DFT results

Crystal  Case  Method  Remark  Ge-F distance at the transition state (a bond that the reaction forms) [Å]  F-C distance at the transition state (a bond that the reaction breaks) [Å]  Lower bound on the transition state's imaginary frequency [cm-1]
H/Si0.5Ge0.5(100)-(2×1) at a coverage of one H on each dimer atom  etch step (*Ge)2(*SiH)Ge• + CH2F2(g) → (*Ge)2(*SiH)GeF + CH2F(g) (the dangling bond taking F from CH2F2), 1.22 nm² slab model  r2SCAN+rVV10  one random arrangement of the alloy  2.05  1.78  635